With r2SCAN+rVV10, we obtain for CsDyCdSe3 (Cmcm) (at 600 K) a median free path ℓ of the phonons that carry heat of 6.2 nm, a median group velocity of heat-carrying phonons of 1.5 km/s and a thermal-conductivity-weighted median phonon lifetime of 4.4 ps.
With r2SCAN+rVV10 and r2SCAN, we obtain for BaSrMgAs<sub>2</sub> (No. 36) a longitudinal piezoelectric e constant maximised over direction of 0.61 C/m2, a largest longitudinal piezoelectric charge coefficient of 19.7 pC/N, a maximum shear piezoelectric charge constant of 28.2 pC/N, a hydrostatic charge coefficient d<sub>h</sub> (absolute value) of 5.6 pC/N, a maximum longitudinal piezoelectric voltage coefficient of 133 mV m/N and a largest squared thickness coupling factor of 5.2 %.
Calculations on orthorhombic ZnDyCsSe3 (Cmcm) with r2SCAN+rVV10 yield a square root of the a-axis mean-square displacement of Cs at 298 K of 0.132 Å, a root-mean-square displacement of cesium atoms along b at 298 K of 0.127 Å, a u<sub>rms</sub>,∥c(Cs, 298 K) of 0.178 Å, a square root of the a-axis mean-square displacement of Dy at 298 K of 0.088 Å, a root-mean-square displacement of dysprosium atoms along b at 298 K of 0.119 Å and a u<sub>rms</sub>,∥c(Dy, 298 K) of 0.091 Å.
With DFT-r2SCAN, we obtain for CaO3 (Aea2) a Raman shift of the strongest line of 928 cm⁻¹, an area fraction of the most intense Raman line in per cent of 28, a scattering efficiency of the most intense Raman band of 160 ×10⁻⁹ per cm per sr, a total Raman scattering efficiency S of 580 ×10⁻⁹ per cm per sr and a Tr(ε<sub>∞</sub>)/3 of 3.01.
With r2SCAN+rVV10, we obtain for Rb<sub>2</sub>PtTe<sub>2</sub> (No. 71) a vib. free energy (50 K) of 15 meV per atom, a vib. free energy (100 K) of 7 meV per atom, a vib. free energy (200 K) of -26 meV per atom, a vib. free energy (298 K) of -70 meV per atom, a vib. free energy (600 K) of -251 meV per atom and a vib. free energy (1000 K) of -551 meV per atom.
Calculations on n-type carriers in Hf(CN<sub>2</sub>)<sub>2</sub> (No. 60) with r2SCAN+SOC yield a Seebeck coefficient at 300 K and a carrier concentration of 1e+18 cm⁻³ of -532 μV K⁻¹, a Seebeck coefficient at 300 K and a carrier concentration of 1e+19 cm⁻³ of -336 μV K⁻¹, a Seebeck coefficient at 300 K and a carrier concentration of 1e+20 cm⁻³ of -167 μV K⁻¹ and a Seebeck coefficient at 300 K and a carrier concentration of 1e+21 cm⁻³ of -85 μV K⁻¹.
With DFT-r2SCAN, we obtain for Sb<sub>3</sub>O<sub>4</sub>F (No. 14) a root-mean-square displacement of Sb along one axis at 298 K of 0.125 Å, a root-mean-square displacement of O along one axis at 298 K of 0.139 Å and a root-mean-square displacement of F along one axis at 298 K of 0.166 Å.
With r2SCAN+U, we obtain for SrFeAlO4 (I-4) a constant-volume specific heat capacity at 298 K of 0.555 J/g·K.
Calculations on PbTi<sub>3</sub>O<sub>7</sub> (No. 11) with DFT-r2SCAN yield a mean coefficient of linear thermal expansion at 1000 K of 10.9 10⁻⁶/K and a mean coefficient of linear thermal expansion at 1300 K of 11.0 10⁻⁶/K.
Calculations on monoclinic BaCO3 (P21/m) with DFT-r2SCAN yield a highest lattice vibrational frequency of 1522 cm⁻¹, a frequency of the uppermost LO branch as q → 0 of 1522 cm⁻¹, an arithmetic mean of the phonon frequencies of 502 cm⁻¹, an equivalent Debye temperature for the first phonon frequency moment of 962 K, a max. phononic bandgap width of 403 cm⁻¹ and an E<sub>ZPE</sub> of 93.3 meV per atom.
Calculations on Cd<sub>2</sub>Ge<sub>2</sub>AsP<sub>3</sub> (No. 5) (at T = 600 K) with DFT-r2SCAN yield a cubic anharmonicity of the forces at classical thermal amplitudes as a percentage of the harmonic term of 25, a percentage of the inverse lifetime of heat-carrying phonons due to four-phonon collisions of 20 and a tunnelling contribution as a percentage of thermal conductivity of 2.
Calculations on NaScS<sub>2</sub> (No. 166) with DFT-r2SCAN yield a volume of 20.1 Å³ per atom.
Calculations on WMoS4 (P-6m2) with r2SCAN+rVV10 and r2SCAN yield a Raman shift of the strongest line of 424 cm⁻¹, an area fraction of the most intense Raman line in per cent of 31, a scattering efficiency of the most intense Raman band of 1200 ×10⁻⁹ per cm per sr, a total Raman scattering efficiency S of 4000 ×10⁻⁹ per cm per sr and a Tr(ε<sub>∞</sub>)/3 of 11.21.
Calculations on LaBiAl2O6 (Imm2) with DFT-r2SCAN (remark: signs depend on the cell's orientation) yield a r<sub>51</sub>^ion of 32.9 pm/V, a r<sub>33</sub>^ion of 12.4 pm/V, a r<sub>13</sub>^ion of 8.53 pm/V, a r<sub>42</sub>^ion of 5.01 pm/V and a r<sub>23</sub>^ion of 2.13 pm/V.
Calculations on Ga<sub>2</sub>VO<sub>4</sub> (No. 74) (at T = 300 K) with r2SCAN+U yield a frequency at 50% cumulative lattice thermal conductivity for 100 nm grains of 112 cm⁻¹ and a frequency at 90% cumulative lattice thermal conductivity for 100 nm grains of 257 cm⁻¹.
Calculations on holes in As<sub>2</sub>SO<sub>6</sub> (No. 18) with r2SCAN+SOC yield a Seebeck coefficient at 300 K and a carrier concentration of 1e+18 cm⁻³ of 575 μV K⁻¹, a Seebeck coefficient at 300 K and a carrier concentration of 1e+19 cm⁻³ of 378 μV K⁻¹, a Seebeck coefficient at 300 K and a carrier concentration of 1e+20 cm⁻³ of 188 μV K⁻¹ and a Seebeck coefficient at 300 K and a carrier concentration of 1e+21 cm⁻³ of 63 μV K⁻¹.